{"formula": "Tm2O2Se", "sg": "P-3m1", "xc": "LDA (VWN)", "DOS within ~0.2 eV of EF [states/eV per atom]": 4.518, "spin polarisation of the electronic states near the Fermi level [%]": -96.24, "maximum atom-resolved spin moment [Bohr magnetons]": 1.701}
{"formula": "In4AgAl3", "sg": "P4/mmm", "xc": "DFT-PBEsol", "DOS within ~0.2 eV of EF [states/eV per atom]": 0.396}
{"formula": "As2SnTeSe4", "sg": "P1", "xc": "DFT-r2SCAN", "direction-averaged hole mass mh (harmonic mean) [m_e]": 0.700}
{"formula": "BaAl2TiO6", "sg": "P4/mmm", "xc": "DFT-r2SCAN", "electron effective mass m* [m_e]": 1.05}
{"formula": "FeGe4S2Te3", "sg": "Cm", "xc": "DFT-PBEsol", "E_form [eV per atom]": -0.07}
{"formula": "Hf5TiRh8In2", "sg": "P2/m", "case": "-1.2% equibiaxial strain in (100)", "xc": "DFT-r2SCAN", "lattice constant a [Å]": 8.019, "b [Å]": 4.455, "lattice constant c [Å]": 7.956, "D_calc [g/cm^3]": 12.43, "⟨dNN⟩ [Å]": 2.676, "shortest In–neighbor distance in the first coordination shell [Å]": 2.839}
{"formula": "DyHgPb", "sg": "F-43m", "xc": "DFT-PBEsol", "D_calc [g/cm^3]": 11.08, "⟨dNN⟩ [Å]": 3.028, "lattice constant a [Å]": 6.992, "mean Hg-site bond distance (CN = 8) [Å]": 3.028}
{"formula": "LaAg7O12", "sg": "Im-3", "xc": "SevenNet-l3i5 (machine-learned potential)", "volume per atom [Å3/atom]": 12.9}
{"formula": "MgHfO3", "sg": "P4mm", "xc": "GW (G₀W₀@PBE)", "theoretical direct band gap [eV]": 3.713}
{"formula": "Cd3HgS2Se2", "sg": "R3m", "xc": "DFT-HSE06", "theoretical Eg [eV]": 1.14}
{"formula": "BaCd4GeSi2", "sg": "P4/mmm", "xc": "DFT-PBEsol", "min. optical phonon freq. at Γ (imag. as negative) [cm^-1]": 42.57}
{"formula": "MnB", "sg": "Cmcm", "case": "+1.6% equibiaxial strain in (010)", "xc": "DFT-PBEsol", "longest Mn–X distance (X = first-shell neighbor) [Å]": 2.170, "(010) out-of-plane strain [%]": -0.889}
{"formula": "Pb4SnS5", "sg": "R-3m", "case": "strained +4.5% in shear between [11-20] and [1-100]", "xc": "DFT-HSE06", "theoretical direct band gap [eV]": 0.566}
{"formula": "Sr2Ca2Sb2Te", "sg": "I4/mmm", "xc": "r2SCAN+rVV10", "electron effective mass m* [m_e]": 0.33}
{"formula": "Hf2FeIr", "sg": "P4/mmm", "xc": "DFT-PBEsol", "lattice constant a [Å]": 4.478, "lattice constant c [Å]": 3.216, "D_calc [g/cm^3]": 15.58, "⟨dNN⟩ [Å]": 2.757}
{"formula": "Na2Cu2CaBi2", "sg": "R-3m", "xc": "DFT-PBEsol", "remark": "without LO-TO splitting", "highest Γ-point phonon frequency [cm^-1]": 191}